Simulation summary

When one Cl atom replacing one O atom in a-InGaZnO4 at a reduced density of 5.24 g/cm³ (relative to half a molecule each of Cl2 and O2, electron chemical potential at the CBM, O site with original nearest neighbours Zn at 1.99, 2.00 Å and In at 2.05, 2.16 Å) is calculated with DD-PBE0 (remark: a learned potential made the glass; not checked against measurements; one site in one model; the ion has left its site, so it's more like an interstitial near a neutral vacancy), the formation energy (charge -1) is 2.24 eV. When Mo(N(CH3)2)2 adsorbed on Mo(110) is calculated with rev-vdW-DF2 (remark: this method missed its lab check), the formation energy (against Mo(s), CH4(g), NH3(g) and H2(g)) is 1.75 eV. We ran rev-vdW-DF2 on RuHOF3_ads on ruthenium (0001) (remark: this method missed its lab check) and found that its formation energy (against Ru(s), HF(g), H2O(g) and H2(g)) is -0.09 eV.